Simulation summary

[HSE06] titania(B): computed direct band gap = 4.648 eV [experiment: TiO2 (anatase, I41/amd): smallest direct gap = 3.5 eV]